gaseous GaC6H13O3 in the saturated vapor over solid Ga2(C4H7O3)2(Me)4 (C4H7O3 has SMILES COC(=O)C(C)[O-]) (molecular lattice, space group P21, primitive-cell Z = 2) was studied in rev-vdW-DF2 (remark: this method missed its lab check on differences between like compounds; melting and decomposition are ignored; this method overstates metal-organics' vapor pressures, on average over tenfold; this functional's sublimation energies depend on the pseudopotentials), where its equilibrium mole fraction at the temperature corresponding to a vapor pressure of 1 mmHg equals 0.063.

gaseous LaC14H19O in the saturated vapor over solid La2(OtBu)2(C5H5)4 (hypothetical molecular crystal, P21/c, primitive cell containing 2 f.u., structure prototype: the Er analog) was studied in r²SCAN-D4//rev-vdW-DF2 (remark: the same calculation in rev-vdW-DF2 missed its lab check on differences between like compounds; melting and decomposition are ignored; this method overstates metal-organics' vapor pressures, on average over tenfold; a very soft mode may overstate the entropy and pressure), where its equilibrium mole fraction at the temperature corresponding to a vapor pressure of 1 mmHg equals 0.034.